Calculations on AuMn2Zn [I-4m2] with r2SCAN+rVV10 (remark: not the ground state) yield a formation enthalpy of -0.15 eV per atom.
With DFT-PBEsol, we obtain for cubic AlSe [Fm-3m] a formation enthalpy of -0.45 eV per atom.
With DFT-r2SCAN, we obtain for monoclinic Ag2Ga2SeTe3 [C2] a formation enthalpy of -0.38 eV per atom.
Calculations on LuWN3 [Ama2] with DFT-r2SCAN yield a formation enthalpy of -1.16 eV per atom.
Calculations on monoclinic Al5Ti [Cm] with DFT (LDA) (remark: doubtful: it includes the strain energy of another functional's geometry) yield a formation enthalpy of -0.17 eV per atom.
Calculations on rhombohedral BaGePd2 [R-3m] with optB88-vdW yield a formation enthalpy of -0.59 eV per atom.
With AM05, we obtain for TaTi2C3 [P-6m2] (remark: doubtful: it includes the strain energy of another functional's geometry) a formation enthalpy of -0.19 eV per atom.
Calculations on tetragonal HfSn2Ta5 [P-4m2] with DFT-r2SCAN yield a formation enthalpy of -0.07 eV per atom.
Calculations on V4ZnInN2 [P-6m2] with DFT-r2SCAN yield a formation enthalpy of -0.71 eV per atom.
With DFT-r2SCAN, we obtain for cubic Mg4SeTe3 [P-43m] a formation enthalpy of -1.15 eV per atom.
Calculations on rhombohedral perovskite AlBiO3 with DFT-r2SCAN yield a formation enthalpy of -2.32 eV per atom.
With AM05, we obtain for orthorhombic Mo2NbSi4V [Pmm2] (remark: doubtful: it includes the strain energy of another functional's geometry) a formation enthalpy of -0.35 eV per atom.
Calculations on orthorhombic Br2Cl2Li2Mg [Cmmm] with MS1 yield a formation enthalpy of -1.80 eV per atom.
With DFT-HSE06, we obtain for orthorhombic LaSe3Y [Pnma] (remark: doubtful: it includes the strain energy of another functional's geometry) a formation enthalpy of -2.22 eV per atom.
With BEEF-vdW, we obtain for orthorhombic As2B2In3P3 [Imm2] a formation enthalpy of 0.14 eV per atom.
With mBEEF, we obtain for cubic LaMg4Sr [F-43m] a formation enthalpy of -0.09 eV per atom.
Calculations on In2Ga3PAs4 [R3m] with PET-MAD-S 1.6 (machine-learned potential) yield a formation enthalpy of -0.40 eV per atom.
Calculations on hexagonal C2PSiW4 [P-6m2] with DFT-HSE06 (remark: doubtful: it includes the strain energy of another functional's geometry) yield a formation enthalpy of 0.11 eV per atom.
Calculations on monoclinic O6Sr2TiZr [C2/m] with DFT-r2SCAN yield a formation enthalpy of -3.56 eV per atom.
With DFT-HSE06, we obtain for Mg6NiPtPd4 [I4/mmm] a formation enthalpy of -0.78 eV per atom.
Calculations on Ta4VCN4 [P3m1] with DFT (LDA) (remark: doubtful: it includes the strain energy of another functional's geometry) yield a formation enthalpy of -1.29 eV per atom.
With HSE06+D3(BJ), we obtain for rhombohedral Pt3Se5Te [R3] a formation enthalpy of -0.47 eV per atom.
With r2SCAN+rVV10, we obtain for tetragonal GeMoY [P4/nmm] a formation enthalpy of -0.58 eV per atom.
With PET-OMAD-S (machine-learned potential), we obtain for Zr3NbC4 [Cmmm] a formation enthalpy of -0.90 eV per atom.